{"formula": "Hf4PdCu", "sg": "Cmmm", "case": "Zn substituting for Cu, 1 in 6", "xc": "HSE06", "DOS near EF (about ±0.4 eV) [states/eV per atom]": 0.471}
{"formula": "Hf3Ta2NbC6", "sg": "P3m1", "case": "Ti-for-Hf substitution (Ti_Hf) (site 2 of 3), 1 in 9", "xc": "HSE06", "DOS near EF (about ±0.4 eV) [states/eV per atom]": 0.202}